DFT results

| Formula | Case | Functional | O 1s core-level binding energy (CLBE, Fermi-level reference, aligned to one measured peak) [eV] |
|---|---|---|---|
| pristine Cu(100) | O atom (bonded to O, and to 2 Cu of the surface; one of 2 alike) of intact adsorbed O2, θ = 0.99 nm⁻² | PBEsol ΔSCF on r2SCAN+rVV10 geometries | 530.68 |